Compound; System; Functional; Remark; ¹⁴N isotropic hyperfine coupling constant [MHz]; ¹⁴N dipolar HFCC A_dip (A∥ = A_iso + 2A_dip) [MHz]; ¹⁴N nuclear quadrupole coupling constant [MHz]; Asymmetry of the EFG tensor; Spin-up minus spin-down electron count in the atom's Voronoi cell [electrons]; Atomic s spin population ρs (PAW sphere) [electrons]
2H-aluminum nitride; pair made of an Y substitutional on Al and an O substitutional on N, charge 0, spin 1/2, about C1 symmetry, nucleus: N with 4 Al at 1.86 to 1.91 Å, 1.91 Å from the atom with the most spin; HSE06; this charge is never the stable one; 42.8; 2.56; -0.25; 0.19; 0.076; 0.014